hybrid DFT (HSE06) run on Cu2CdGeS2Te2 [C2] finished: calculated largest energy gap near the Fermi level = 1.078 eV, calculated energy gap between occupied and unoccupied states = 1.078 eV
DFT (r2SCAN) run on ScFeAl2 [P4/mmm], (110) surface, 6.2 Å film finished: surface formation energy = 1.50 J m⁻²
hybrid DFT (HSE06) run on tetragonal HgAg2Br4 [#82] finished: elastic stiffness c44 = 5.48 GPa, Poisson's ratio (Voigt–Reuss–Hill average) = 0.312, longitudinal sound speed in the polycrystalline material = 1.684 km s⁻¹, transverse acoustic velocity vT in polycrystalline form = 0.881 km s⁻¹, θD from elastic constants = 90.79 K
DFT (PBEsol) run on rhombohedral NiRu5 [#155], Cu substituting for Ni, substitution level 1/4 finished: DOS within ~0.4 eV of EF = 0.964 states/eV per atom
hybrid DFT (HSE06) run on hexagonal NiCa6As2(10-10) slab [#189], d_slab = 20.4 Å finished: calculated band-gap energy = 0.00 eV
DFT (LDA) run on monoclinic TiZr4Hf3N8 [#8], neutral native N interstitial, cell size N_atoms = 48 finished: DOS within ~0.4 eV of EF = 0.315 states/eV per atom
HSE06+D3 run on trigonal BeS [#164] finished: B0 = 40 GPa [observed: BeS (F-43m): bulk modulus = 105 GPa]
hybrid DFT (HSE06) run on AlCuCa, (100)-oriented slab, around 14 Å in thickness, indices relative to the ordered structure's axes, outermost Cu exchanged for Pt (remark: doubtful) finished: DOS within ~0.2 eV of EF = 0.423 states/eV per atom